{"compound": "wurtzite GaN", "space_group": "P63mc", "system": "Be on Ga's site next to P on N's site, charge 0, spin 1/2, about Cs symmetry, nucleus: Ga with 4 N at 1.94 to 1.95 Å, 4.77 Å from the atom with the most spin, mean of 2 alike", "method": "r²SCAN on HSE06 geometries", "remark": "the isotropic part lacks core polarization; in a test radical the isotropic part was over 25% off the all-electron value", "isotropic ⁶⁹Ga hyperfine coupling a [MHz]": 14.9, "axial ⁶⁹Ga hyperfine coupling b (A∥ = a + 2b) [MHz]": 5.52}